According to ωB97M-V/SMD//B3LYP-D4, the second transition state in the aqueous cleavage of the Si-P bond of SiF3-PH2 (a cluster model of phosphorus-doped silicon) by OH⁻ (3 further explicit waters, etchant at 1 mol/L, associative path; at this point: Si-P breaks) has a Si-P WBO (bond to leaving group) of 0.12, an IAO net charge q(Si) of the central atom of 2.08 e and an IAO charge q(P) of the leaving atom of -0.68 e.